Al2Ga2SeTe5 (P1) by r²SCAN -> GaAlTe3–GaAlSe3 mixing energy (Cc endmembers as reference) 4.822 meV per atom